DFT results

Crystal & Space group & System & Method & Remark & E_f [eV] \\
\hline
GaAlPAs & Pmm2 & neutral P vacancy (site 3 of 3), 24-atom cell, from the pure elements & r2SCAN & doubtful: the cells may differ in a second way, such as a distortion that only some of them made, so their differences needn't come from the stated change & 4.00 \\
Si2CGe & R3m & neutral Si antisite on the Ge site, supercell size: 28 atoms, reference: pure elements & PBEsol & doubtful: it includes the strain energy of another functional's geometry & -0.28 \\
Sn3S5Se & P3m1 & neutral native Sn interstitial, supercell size: 36 atoms, reference: pure elements & PBE+D3 & doubtful: it includes the strain energy of another functional's geometry & 0.56 \\
BiSbS3 & - & neutral Sb vacancy in a sheet, 20-atom cell, from the pure elements & AM05 & doubtful: it includes the strain energy of another functional's geometry & 3.39 \\
vanadium dioxide(R) & - & neutral vanadium monovacancy, 24-atom supercell, V-rich conditions & PBEsol & - & 4.67 \\
zinc-blende GaSb & F-43m & neutral Sb vacancy, 32-atom cell, Sb-rich & r2SCAN+D4+SOC & doubtful: it includes the strain energy of another functional's geometry & 3.58 \\
Ti7NiSi8 & Cm & neutral Ti monovacancy (site 4 of 5), supercell size: 32 atoms, reference: pure elements & PBE & - & 2.99 \\
WMoRu6 & P-6m2 & neutral W-on-Ru antisite (site 2 of 2), 24-atom cell, from the pure elements & MACE-MPA-0 (machine-learned potential) & - & 0.55 \\
LaPb3 & P4/mmm & neutral H interstitial, (001) biaxial strain ε = +1%, 32-atom cell, La-rich limit & SevenNet-l3i5 (machine-learned potential) & doubtful & 0.24 \\
SiGe & Pmma & neutral Si antisite on the Ge site, 32-atom supercell, Ge-rich conditions & SevenNet-l3i5 (machine-learned potential) & - & 0.04 \\
IrO2 (iridium oxide) & P42/mnm & neutral Ir monovacancy, 24-atom supercell, Ir-rich conditions & PBEsol & - & 3.12 \\
NaPt3B & P6/mmm & neutral native B interstitial, supercell size: 30 atoms, reference: pure elements & PBEsol & - & -0.15 \\
Cd2HgZnS4 & P3m1 & neutral S monovacancy (next to 1 Cd and 3 Hg), supercell size: 32 atoms, reference: pure elements & PET-MAD-S 1.6+D3(BJ) (machine-learned potential) & - & 1.72 \\
Sn2SSe & R-3m & neutral Sn monovacancy (next to 6 Se), supercell size: 32 atoms, reference: pure elements & PET-OMat-S (machine-learned potential) & - & 0.61 \\
ScAlN2 & Pmmm & neutral Al monovacancy, 64-atom supercell under +1.6% (100) biaxial strain ({110} of the parent cubic lattice), pure-element chemical potentials & r2SCAN+D3(BJ) & doubtful: it includes the strain energy of another functional's geometry & 5.98 \\
tetragonal CsAuBr3 & - & neutral Cs monovacancy, supercell size: 30 atoms, reference: pure elements & PBE & - & 4.54 \\
HfSSe & P3m1 & neutral S interstitial, 27-atom cell, from the pure elements & optB86b-vdW & doubtful: it includes the strain energy of another functional's geometry & 1.64 \\
PtPd2NiSi4 & Pm & neutral Pd antisite on the Pt site (site 2 of 2), supercell size: 32 atoms, reference: pure elements & r2SCAN & doubtful: it includes the strain energy of another functional's geometry & 0.38 \\
Ni6GaSn & P-6m2 & neutral Ni monovacancy (site 1 of 2), supercell size: 24 atoms, reference: pure elements & LDA & doubtful: it includes the strain energy of another functional's geometry & 1.39 \\
YScAlN3 & P3m1 & neutral N monovacancy (next to 3 Sc and 3 Y), supercell size: 24 atoms, reference: pure elements & r2SCAN & doubtful: it includes the strain energy of another functional's geometry & 4.61 \\
RhCuAl4 & I422 & neutral Rh monovacancy, supercell size: 24 atoms, reference: pure elements & TPSS & doubtful: it includes the strain energy of another functional's geometry & 2.91 \\
GePb2 & I-4m2 & neutral Ge monovacancy, 30-atom supercell, Pb-rich conditions & PET-OMat-S (machine-learned potential) & - & 0.70 \\
NiAs-type platinum monobismuthide & - & neutral Pt monovacancy, 48-atom supercell, Bi-rich conditions & PBE & doubtful: it includes the strain energy of another functional's geometry & -0.15 \\
TaNbRu6 & C2/m & neutral Ta monovacancy, supercell size: 32 atoms, reference: pure elements & SevenNet-l3i5 (machine-learned potential) & - & 3.19 \\